Calculated properties

the gas-phase ion-pair formation e⁻ + TeI3 → TeI2⁺ + I⁻ + e⁻; r2SCAN-D4//ωB97X-D3(BJ) (remark: not checked against measurements); thermochemical threshold energy at 0 K 5.89 eV
reaction AlH₂I(g) + e⁻ → AlHI⁻(g) + H(g); CCSD(T)//ωB97X-D3(BJ) (remark: not checked against measurements); thermochemical threshold energy at 0 K 1.60 eV
process e⁻ + CH₂FCF₃ → CF₃⁻ + CH₂F (DEA, gas phase), parent molecule: 1,1,1,2-tetrafluoroethane; CCSD(T)//ωB97X-D3(BJ) (remark: not checked against measurements); thermochemical threshold energy at 0 K 2.42 eV
gas-phase negative ion formation via e⁻ + PtOBr → PtBr + O⁻; CCSD(T)//ωB97X-D3(BJ) (remark: not checked against measurements; some of this molecule's thresholds have a large triples correction; a ground state's spin is unsure); thermochemical threshold energy at 0 K 2.59 eV
the gas-phase dissociative electron attachment e⁻ + SnCl3(OiPr) → SnCl3 + OiPr⁻; r2SCAN-D4//ωB97X-D3(BJ) (remark: not checked against measurements); thermochemical threshold energy at 0 K 1.25 eV
gas-phase negative ion formation via e⁻ + WFCl → WF + Cl⁻; ωB97M-V//ωB97X-D3(BJ) (remark: not checked against measurements; includes a large, rough spin-orbit shift; a ground state's spin is unsure); thermochemical threshold energy at 0 K 1.48 eV
gas-phase dissociative ionization e⁻ + GeHMeCl → GeHMe⁺ + Cl + 2 e⁻; CCSD(T)//ωB97X-D3(BJ) (remark: not checked against measurements); thermochemical threshold energy at 0 K 11.50 eV
gas-phase dissociative electron attachment e⁻ + GaMe2(OPh) → GaMe2 + OPh⁻; r2SCAN-D4//ωB97X-D3(BJ) (remark: not checked against measurements); thermochemical threshold energy at 0 K 1.15 eV
the gas-phase dissociative electron attachment e⁻ + Ni(CO)(CNMe) → Ni(CO)⁻ + CNMe, CNMe: methyl isocyanide; B2GP-PLYP-D3(BJ)//ωB97X-D3(BJ) (remark: not checked against measurements); thermochemical threshold energy at 0 K 1.58 eV
dissociative ionization of gaseous MnH(CO)₃ to MnH(CO)₂⁺ + CO + 2e⁻ by electron impact; PBE0-D3(BJ)//ωB97X-D3(BJ) (remark: not checked against measurements; a ground state's spin is unsure); thermochemical threshold energy at 0 K 7.97 eV
reaction TeI₃(g) + e⁻ → TeI₂⁻(g) + I(g); PBE0-D3(BJ)//ωB97X-D3(BJ) (remark: not checked against measurements); thermochemical threshold energy at 0 K -1.89 eV
the gas-phase ion-pair formation e⁻ + Rh(acac)(C4H6) → Rh(C4H6)⁺ + acac⁻ + e⁻, acac: acetylacetonato, ligand: butadiene; B2GP-PLYP-D3(BJ)//ωB97X-D3(BJ) (remark: not checked against measurements); thermochemical threshold energy at 0 K 7.90 eV
reaction GeH₃(CF₃)(g) + e⁻ → GeH₂(CF₃)⁻(g) + H(g); r2SCAN-D4//ωB97X-D3(BJ) (remark: not checked against measurements); thermochemical threshold energy at 0 K 1.14 eV
the gas-phase dissociative ionization e⁻ + AsMe2(NCO) → AsMe2 + NCO⁺ + 2 e⁻; CCSD(T)//ωB97X-D3(BJ) (remark: not checked against measurements); thermochemical threshold energy at 0 K 15.22 eV
gas-phase electron–MoCl₄I collision process yielding the MoCl₄⁺ fragment ion, a neutral I atom and 2 free electrons; CCSD(T)//ωB97X-D3(BJ) (remark: not checked against measurements; some of this molecule's thresholds have a large triples correction); thermochemical threshold energy at 0 K 9.44 eV
gas-phase dissociative ionization e⁻ + ZnCl(OMe) → ZnCl⁺ + OCH3 + 2 e⁻; CCSD(T)//ωB97X-D3(BJ) (remark: not checked against measurements); thermochemical threshold energy at 0 K 12.54 eV
process e⁻ + BH₂(CO) → BH₂⁻ + CO (DEA, gas phase); r2SCAN-D4//ωB97X-D3(BJ) (remark: not checked against measurements; a ground state's spin is unsure); thermochemical threshold energy at 0 K 2.12 eV
gas-phase reaction e + TiHCl₃ → TiHCl₂ + Cl⁺ + 2e; CCSD(T)//ωB97X-D3(BJ) (remark: not checked against measurements; some of this molecule's thresholds have a large triples correction); thermochemical threshold energy at 0 K 17.21 eV
dissociative ionization of gaseous ZnH(NH₂) to ZnH⁺ + NH₂ + 2e⁻ by electron impact; ωB97M-V//ωB97X-D3(BJ) (remark: not checked against measurements); thermochemical threshold energy at 0 K 11.45 eV
gas-phase negative ion formation via e⁻ + WF₂Cl₄ → WF₂Cl₃ + Cl⁻; ωB97M-V//ωB97X-D3(BJ) (remark: not checked against measurements; far from the other functionals); thermochemical threshold energy at 0 K -1.40 eV
gas-phase dissociative electron attachment e⁻ + ZrCp(OH) → ZrCp + OH⁻; PBE0-D3(BJ)//ωB97X-D3(BJ) (remark: not checked against measurements; a ground state's spin is unsure); thermochemical threshold energy at 0 K 3.87 eV
gas-phase dissociative ionization e⁻ + Ti(NMe2)2(OH)2 → Ti(NMe2)2(OH) + OH⁺ + 2 e⁻; ωB97M-V//ωB97X-D3(BJ) (remark: not checked against measurements); thermochemical threshold energy at 0 K 17.65 eV
gas-phase electron–NiCl₂(AsH₃) collision process yielding the NiCl(AsH₃)⁺ fragment ion, a neutral Cl atom and 2 free electrons; r2SCAN-D4//ωB97X-D3(BJ) (remark: not checked against measurements; an electronic state is unsure); thermochemical threshold energy at 0 K 11.29 eV
dissociative electron ionisation of isolated TaF₅(CO) (products: TaF₅, CO⁺, 2 e⁻); B2GP-PLYP-D3(BJ)//ωB97X-D3(BJ) (remark: not checked against measurements); thermochemical threshold energy at 0 K 14.47 eV